Simulation summary

Crystal	Case	Theory	Remark	Core-level C 1s binding-energy shift (relative to C bonded to H and 2 O in gaseous HCOOH) [eV]
α-cristobalite SiO2(101) with 4.9 single silanols per nm²	C atom (in a molecule with no bond to the surface; bonded to H and 2 O) of intact adsorbed HCOOH, coverage 0.61 per nm²	HSE06 ΔSCF on r²SCAN+rVV10 geometries	not checked against measurements; less sure, as electrons probably drifted into a level that the hole pulls down	-0.14